DFT results

monoclinic La3NPSb (P21/m), Ce_La center (16-fold site), site fraction 1/12
functional: DFT (PBEsol)
remark: doubtful
net magnetic moment of the simulation cell (spin only): 0.320 μB
maximum local spin moment: 0.101 μB

monoclinic GaIn6NAs6 (Cm), In_As[0] center (site 3 of 6), 42 atoms/cell
functional: r2SCAN+D4
remark: doubtful
net magnetic moment of the simulation cell (spin only): 0.444 μB
maximum local spin moment: 0.058 μB

AgLaAsF, (100) thin film, roughly 8 angstroms thick, using the ordered phase's crystallographic axes
functional: DFT (r2SCAN)
valence band maximum below the vacuum level: 3.72 eV

Co2B (I4/mcm), Al substituting for B, 1 in 8
functional: PET-OMat-S (machine-learned potential)
substitutional energy: 1.56 eV

hexagonal Ir-Zn compound IrZn15 (P-6m2), Ag_Zn center (site 1 of 5), site fraction 1/45
functional: hybrid DFT (HSE06)
near-Fermi-level density of states (DOS, window half-width ≈ 0.4 eV): 0.205 states/eV per atom

In2SSeTe (Cm), sheet, 2 layers
functional: rev-vdW-DF2
remark: doubtful
electron work function: 5.09 eV

Ta4Pt4AlIn3 (P-43m)
functional: PET-OMat-S (machine-learned potential)
bulk modulus: 165 GPa

tetragonal rubidium magnesium antimonide (RbMgSb) (P4/nmm)
functional: DFT (PBEsol)
remark: doubtful
total (electronic + ionic) dielectric constant: 12.4

monoclinic ZnNaSO4F (C2/c), Vac_O[0] center (site 2 of 2), 32-atom cell, chemical potentials of the pure elements
functional: DFT (r2SCAN)
defect formation enthalpy ΔHf: 2.99 eV

AgFeO2, (001) film, about 10 Å thick (on the ordered crystal's own axes)
functional: optPBE-vdW
calculated bandgap energy: 0.00 eV

In3AlN4 (Amm2), neutral O interstitial, 32-atom cell
functional: DFT (r2SCAN)
largest displacement of a host atom: 0.715 angstrom

monoclinic potassium calcium tin sulfide (K2CaSn2S4) (C2/m), (100) face, 19.5 Å thick
functional: DFT (r2SCAN)
calculated lowest direct bandgap: 1.474 eV